Calculations on AlGa$_2$InO$_6$ (Cm) (under uniaxial strain of +2% in the [010] direction) with LDA (remark: doubtful) yield a hole mass (harmonic mean over directions) of 2.992 m_e.
With GGA-PBE, we obtain for HfO$_6$PbSr$_2$ (Fm$\bar{3}$m) a hole mass (harmonic mean over directions) of 1.296 m_e, a shear modulus (Hill average) of 67.48 GPa, a Young's modulus (Hill average) of 173.4 GPa, an elastic constant C11 of 257.9 GPa and an elastic constant C12 of 72.78 GPa.
Calculations on CsF$_6$Mg$_2$Rb (P$\bar{6}$m2) with LDA (remark: doubtful) yield a hole mass (harmonic mean over directions) of 5.738 m_e.
With GGA-PBE, we obtain for CdS$_4$SeZn$_4$ (R3m) a hole mass (harmonic mean over directions) of 0.411 m_e.
Calculations on ordered Ge$_{0.1}$Si$_{0.9}$ (I$\bar{4}$m2) (under uniaxial strain of +1.6% in the [100] direction) with optB88-vdW yield a hole mass (harmonic mean over directions) of 0.215 m_e.
With AM05, we obtain for NaAsSeTe (P3m1) a hole mass (harmonic mean over directions) of 0.210 m_e.
Calculations on AlAuO$_6$Ti$_2$ (Pmm2) with LDA+U (remark: doubtful) yield a hole mass (harmonic mean over directions) of 6.830 m_e.
Calculations on O$_2$Sc$_2$Se (I4/mmm) (at 5 GPa) with mBJ yield a hole mass (harmonic mean over directions) of 0.532 m_e.
Calculations on H2CdGeO4 (Pm) (-0.5% biaxial strain in the (001) plane) with GGA-PBEsol yield a hole mass (harmonic mean over directions) of 1.493 m_e.
Calculations on a freestanding sheet of SbScSeTe$_2$ (biaxial strain ε$_∥$ = +4%) with r²SCAN yield a hole mass (harmonic mean over directions) of 0.482 m_e, an energy relative to the unstrained cell of 24.73 meV/atom and a mean in-plane stress, positive in tension of 3.070 N/m.
With RPBE+D3, we obtain for a freestanding sheet of Bi$_2$STe$_2$ (+3.6% uniaxial strain along the shortest lattice vector) a hole mass (harmonic mean over directions) of 0.263 m_e, an energy relative to the unstrained cell of 7.478 meV/atom and a uniaxial stress, positive in tension of 2.061 N/m.
Calculations on AlB$_2$InN$_4$ (R3m) with LDA yield a hole mass (harmonic mean over directions) of 0.851 m_e.
With GGA-PBEsol, we obtain for zinc metastannate (ZnSnO$_3$) (R32) a hole mass (harmonic mean over directions) of 1.656 m_e, a shear modulus (Hill average) of 56.47 GPa, a Young's modulus (Hill average) of 152.6 GPa, an elastic constant C11 of 273.6 GPa and an elastic constant C12 of 153.5 GPa.
With PBE+D3(BJ), we obtain for ordered MoSe$_{0.25}$S$_{1.75}$ (Cm) ((001) in-plane biaxial strain of +1.5%) a hole mass (harmonic mean over directions) of 0.763 m_e, an energy relative to the unstrained cell of 3.009 meV/atom and a mean in-plane stress, positive in tension of 1.968 GPa.
With GGA-PBEsol, we obtain for ScGaAl2O6 (Pm) (remark: doubtful) a hole mass (harmonic mean over directions) of 3.784 m_e.
With GGA-PBEsol, we obtain for In2Te5 (I4/m) a hole mass (harmonic mean over directions) of 0.291 m_e, a shear modulus (Hill average) of 15.26 GPa, a Young's modulus (Hill average) of 36.37 GPa, an elastic constant C11 of 42.33 GPa and an elastic constant C12 of 3.49 GPa.
Calculations on GeO$_6$SnZn$_2$ (R3) with LDA yield a hole mass (harmonic mean over directions) of 2.369 m_e.
With revPBE+D3(BJ), we obtain for Ga4P3As (Cm) (+1.5% uniaxial strain along [010]) a hole mass (harmonic mean over directions) of 0.191 m_e.
With GGA-PBEsol, we obtain for lithium hexafluoroplatinate(IV) (Li$_2$PtF$_6$) (P4$_2$/mnm) (remark: doubtful) a hole mass (harmonic mean over directions) of 4.917 m_e.
With GGA-PBEsol, we obtain for Cs2Sn2Cl3Br3 (Pmm2) (+1.2% biaxial strain in the (001) plane) a hole mass (harmonic mean over directions) of 0.062 m_e, an energy relative to the unstrained cell of 1.034 meV/atom and a mean in-plane stress, positive in tension of 0.401 GPa.
With GGA-PBE, we obtain for Sc2AlN3 (I-4m2) (remark: doubtful) a hole mass (harmonic mean over directions) of 4.553 m_e.
With PBE+D3(BJ), we obtain for ordered InSe$_{0.75}$S$_{0.25}$ (P3m1) a hole mass (harmonic mean over directions) of 0.142 m_e, a shear modulus (Hill average) of 15.28 GPa, a Young's modulus (Hill average) of 38.69 GPa, an elastic constant C11 of 65.21 GPa and an elastic constant C12 of 22.79 GPa.
With r²SCAN, we obtain for Ag$_4$KO$_4$Sc (I$\bar{4}$m2) (at 10 GPa) (remark: doubtful) a hole mass (harmonic mean over directions) of 1.591 m_e.
With r2SCAN+rVV10, we obtain for AlIn$_2$N$_4$Sc (Cm) a hole mass (harmonic mean over directions) of 1.351 m_e.